Computed values

trigonal Hf2Nb2Mn6GaAl (P3m1) was studied in DFT-r2SCAN, where its frequency of the lowest Γ-point optical mode equals 95 cm^-1 and its maximum zone-center phonon frequency without the nonanalytic correction equals 401 cm^-1.

monoclinic SrCu2Sn2Bi4 (P21/m) was studied in DFT-r2SCAN, where its density equals 8.73 g/cm^3, its energy above the convex hull of competing phases equals 118 meV per atom, its cohesive energy per atom equals 2.92 eV per atom and its Fermi-level density of states equals 0.45 per eV per atom.

Within r2SCAN+rVV10, PtSb4Si4Te11 (P1) is found to have a mean atomic volume of 30.9 Å^3/atom.

Within G0W0 from HSE06, monoclinic Cs8MoAs14S4 (C2) (start: HSE06) is found to have a min. E_g^dir (G0W0, HSE06 start) of 1.53 eV and an excess of the smallest direct quasiparticle bandgap over the fundamental one in one-shot GW from HSE06 of 0.00 eV.